DFT results

LDA gives the (11-20) facet of trigonal HgZn2Te3 (mercury zinc telluride) (space group P3m1, #156) (slab thickness = 4.4 Å) (remark: doubtful: it includes the strain energy of another functional's geometry) a surface energy of 0.28 J/m2.